DFT results

Q: What does r2SCAN give for Hf3Ta2Al3 (space group P63/mcm) (no spin)?
A: The volume is 18.8 A^3/atom.

Task: estimate the r2SCAN result for Cd3HgO4 (space group Pm-3m).
Answer: formation energy -0.99 eV per atom